- freestanding (101)-oriented ZrO₂ thin film 8 cation layers thick, cut from the ferroelectric orthorhombic Pca2_1 phase, polar axis c, with 1 × (3 O replaced by 2 N) on each face per 37 Å² cell, faces named by its polarization as cut: PBEsol on r2SCAN+rVV10 geometries (remark: not checked against measurements) energy of the parent bulk crystal relative to the bulk monoclinic (P21/c) phase 52.3 meV per cation
- freestanding (111)-oriented HfO₂ thin film 2 cation layers thick, cut from the ferroelectric orthorhombic Pca2_1 phase, polar c axis, 4 O replaced by 2 F apiece on each surface per 45 Å² cell, faces labeled by the as-cut polarization: LDA on r2SCAN+rVV10 geometries (remark: not checked against measurements) energy of the parent bulk crystal relative to the bulk monoclinic (P21/c) phase 48.6 meV per cation
- a free-standing (001) film of 6 cation layers cut from polar orthorhombic (Pca21) Hf0.5Zr0.5O2, polar axis c, Hf and Zr in alternate planes, with 2 × (O added as a peroxide) on each face per 26 Å² cell, faces named by its polarization as cut: HSE06 on r2SCAN+rVV10 geometries (remark: not checked against measurements) energy of the parent bulk crystal relative to the bulk monoclinic (P21/c) phase 67.1 meV per cation